Simulation summary

monoclinic Ge3 Mg2 O8 (space group C2/m, #12) by HSE06 hybrid DFT -> calculated least direct gap 5.60 eV